Task: estimate the DFT-PBEsol result for SrV₂O₆ (C2/m) ((010) in-plane biaxial strain of +2.4%).
Answer: lowest optical phonon at the zone centre (negative if imaginary) 77.85 cm⁻¹, mean electronic relative permittivity 4.769 and long-wavelength refractive index (mean over directions) 2.184

Task: estimate the r²SCAN+D3(BJ)-ATM result for Cu₃AgIn (Cm) (at 20 GPa).
Answer: calculated band gap 0.00 eV